Simulation summary

GGA-PBEsol predicts that a (112̄0)-oriented surface of hexagonal PtAu₃ intermetallic in P6̄m2 (film 8.4 angstroms in thickness) has a surface energy of 1.42 J/m².
SevenNet-0 (machine-learned potential) gives a (100)-oriented monoclinic Sc₂Cr₂CSi₂ surface in C2/m (film 8.5 angstroms in thickness) a surface energy of 2.26 J/m².